First-principles data

- Ag2TaNbO6 (space group R3): DFT (PBE) harmonic mean of the directional hole effective masses 1.846 m_0
- pseudocubic CdIn2Se4, biaxially strained by +1% in the (001) plane: DFT (PBEsol) harmonic mean of the directional hole effective masses 0.814 m_0, E_strained − E_unstrained 0.813 meV/atom, average in-plane stress (tensile positive) 0.487 GPa
- cubic CsCdCl3: MS2 harmonic mean of the directional hole effective masses 0.618 m_0, shear modulus (VRH average) 16.19 GPa, VRH-averaged elastic modulus E 41.95 GPa, elastic modulus C11 60.83 GPa, elastic modulus C12 20.95 GPa
- LaYSc2O6 (space group Pm), at 4.5 GPa: DFT (PBE) harmonic mean of the directional hole effective masses 2.447 m_0